First-principles data

InGa3Se4 in P2/m, sheet, 1 layer
functional: PET-MAD-S 1.6+D3(BJ) (machine-learned potential)
cleaving energy: 0.30 J/m2

ZrPtSi in P63mc, no. 186, point defect Ni_Pt, 1 in 12
functional: r2SCAN+rVV10
density of states within about 0.4 eV of the Fermi energy: 0.241 states/eV per atom

Y2Ag in P-62m
functional: r2SCAN+rVV10
remark: doubtful: it includes the strain energy of another functional's geometry
enthalpy of formation: -0.19 eV atom⁻¹

BeZnI4 in I222, no. 23, point defect Cd_Zn, 1 in 8
functional: DD-RSH-CAM
theoretical largest gap near EF: 5.612 eV
theoretical energy gap between occupied and unoccupied states: 5.612 eV

NbPdSi in Pnma, no. 62, point defect Pb_Nb, 12.5% Pb
functional: r2SCAN
lattice constant a: 6.526 angstrom
lattice constant b: 3.811 angstrom
length of lattice vector c: 7.495 angstrom
average distance from the dopant site to its 13 nearest neighbors: 2.987 angstrom
change in cell volume per atom: 3.122 %

TaW2MoP4 in P3m1, no. 156, point defect Sb_P (next to 3 Mo and 3 W), 1 in 16
functional: LDA
density of states within about 0.4 eV of the Fermi energy: 0.433 states/eV per atom

BaAl2S4 in P4/nbm, no. 125, neutral point defect Al_i, 28-atom cell
functional: r2SCAN
remark: doubtful: two programs disagree under PBEsol
largest single-site spin moment (m_max): 0.401 Bohr magnetons

NbCl3I in C2/m, no. 12, point defect Te_Cl (2-fold site), 1 in 18
functional: LDA
remark: doubtful: it includes the strain energy of another functional's geometry
substitution energy: 2.52 eV

HRhS2, P substituting for S (4-fold site) in a sheet, 1 in 16
functional: PBEsol
remark: doubtful
WF: 5.32 eV

HfTi3C2 in P63/mmc
functional: r2SCAN
density of states within about 0.4 eV of the Fermi energy: 0.581 states/eV per atom

Ti4Ni4Ge3Si5 in Pm, Mn substituting for Ni (site 1 of 4), 1 in 8
functional: r2SCAN+rVV10
substitution energy: 0.79 eV

TaCo2Al in Fm-3m, As substituting for Co, 1 in 16
functional: HSE06
density of states within about 0.4 eV of the Fermi energy: 0.157 states/eV per atom
DOS spin polarization near EF: 71.87 %
total spin moment ms of the cell: 18.06 Bohr magnetons
largest single-site spin moment (m_max): 1.554 Bohr magnetons